{"formula": "Ca7 La2 O9 Sm2", "sg": "I4/mmm", "xc": "r2SCAN", "volume [Å^3/atom]": 16.3}
{"formula": "Fe3 K1 Mo2 O11", "sg": "P321", "xc": "r²SCAN+U", "volume [Å^3/atom]": 14.9}